Calculated properties

At the DFT (r2SCAN) level, LaY2Si6N11 in P4bm shows a calculated band gap of 3.63 eV. At the r2SCAN+U level, Bi2FeInO6 in P21/c shows an energy of formation of -1.55 eV per atom. According to r2SCAN+D4, BiAsO3 in Pna21 has a lowest optical vibration at Γ of 30 cm⁻¹, a highest vibration at Γ, with the longitudinal shift of 748 cm⁻¹ and a least principal static permittivity of 11.09. At the G0W0@PBEsol level, Fe3Pd2 in I4/mmm shows a lifetime of electrons at 2 eV by G0W0 from PBEsol of 1.9 fs, an inelastic mean free path of electrons at 2 eV by G0W0 from PBEsol of 1.0 nm, an inelastic mean free path of electrons at 5 eV by G0W0 from PBEsol of 1.2 nm, a lifetime of holes at 2 eV by G0W0 from PBEsol of 3.6 fs, an inelastic mean free path of holes at 2 eV by G0W0 from PBEsol of 0.9 nm and a ratio of majority to minority electrons' paths at 2 eV by G0W0 from PBEsol of 32.0.